Computed values

trigonal SnRb₂TeO₆ (space group P-31c), temperature: 300
functional: r2SCAN+rVV10
four-phonon scattering rate of heat-carrying phonons normalized to their total rate at 300 K (Boltzmann equation, r2SCAN functional): 7 %
phonon mean free path at 50% cumulative lattice thermal conductivity at 300 K (BTE, r2SCAN): 18.4 nm